First-principles data

## TaTiN2 (space group #141), Si_i, chemically ordered alloy
RPBE on r2SCAN geometries results
remark: not checked against measurements; it pushes an atom of N off its site
Si defect formation energy (reference: elemental bulk Si): 7.64 eV

## Ru(0001), with a quarter layer of O in hcp hollows (2×2), band of the antisymmetric N-C stretch of CH3 bonded to N (mixed with the rock of CH3 bonded to N; the lower in wavenumber of 2 such; 2 modes per cell) at the reacting site after the step Ti(NMe2)4 → Ti(NMe2)3* + NMe2*, 1.0 nm² cell
PBEsol results
remark: not checked against measurements; the product may have lower forms
surface-normal component of the infrared intensity per cell: 0.0 km/mol

## otherwise clean (110)-oriented GaAs surface, reaction Al(CH3)2* → AlCH3* + CH3* (decomposition of an adsorbed fragment; the group's CH3 moves to a surface Ga atom that is bonded to its site, and its Al atom bonds to a surface As atom that is two bonds from its site) at two bonded surface atoms (Ga-CH3 and As-Al(CH3)2), 1.35 nm² supercell
rev-vdW-DF2//r2SCAN+rVV10 results
remark: not checked against measurements; the initial surface has a lower form; the surface rearranged as it relaxed
reaction energy (ΔE_rxn): 0.28 eV
energy of reaction to the product, lowest-energy site found: 0.23 eV

## cubic Y2O3 (space group #206), (N_O–F_O) defect complex, charge 0, atom: Y with 1 N at 2.20 Å, 4 O at 2.20 to 2.38 Å and 1 F at 2.52 Å, 2.2 Å from the defect
HSE06 ΔSCF on r2SCAN geometries results
remark: such values missed their lab check, which had only other elements
Y 3d binding energy shift with respect to the corresponding site in the pristine bulk: -0.40 eV
Y 3d core-level binding energy shift relative to the average over Y sites in the perfect crystal: -0.42 eV

## a-InZnO (In:Zn = 1:2), hydroxyl's O at interstitial H (charge -1; with two electrons trapped on metals)
r²SCAN results
remark: such values missed their lab check; a learned potential made the glass; most sites may ionize in a larger cell; most sites include a lasting rearrangement of the glass; most sites are probably less stable than at charge +1
average absolute ¹⁷O quadrupole coupling constant C_Q for 29 sites: 5.53 MHz
minimum magnitude of the ¹⁷O quadrupolar coupling constant C_Q over 29 sites: 2.88 MHz
max abs(C_Q) of ¹⁷O over 29 sites: 7.54 MHz
site-to-site variation in the absolute ¹⁷O quadrupole coupling constant C_Q (1σ, 29 sites): 1.21 MHz
¹⁷O C_Q magnitude (mean of the 5 sites with 2 In and 1 Zn neighbors): 4.75 MHz
¹⁷O C_Q magnitude (mean of the 4 sites with 1 In and 1 Zn neighbors): 6.04 MHz

## Al(acac)Cl2 adsorbed on Al/Cu-terminated η2-CuAl(001) (axes b < c < a), acac: acetylacetonate
optB88-vdW//rev-vdW-DF2 results
remark: the same calculation in rev-vdW-DF2 missed its lab check on binding energies
free energy of adsorption with harmonic vibrational contributions at 200 °C and 10 Pa: -1.09 eV
free energy of adsorption with harmonic vibrational contributions at 300 °C and 10 Pa: -0.78 eV
free energy of adsorption with harmonic vibrational contributions at 400 °C and 10 Pa: -0.46 eV

## ZrSSe (Se-Zr-S upward) on SnSe2, AbC BaC stacked heterobilayer, stacking sequence read from the bottom up, capital letters denote anions, lattice-matched by strain
LDA results
remark: not checked against measurements
VB edge position relative to E_vac on the upper side: -5.996 eV
conduction band edge Ec relative to the vacuum level on the upper side: -5.413 eV

## atomic N on a single SnS2 sheet (1T polytype, isolated adatom)
r2SCAN+rVV10 results
remark: this method missed its lab check on barriers; the search for paths was incomplete; the adatom is metastable, as it's lower once it enters or rearranges the surface; it may sink or react before it hops
Ea for hopping along the fast-diffusion direction: 1.107 eV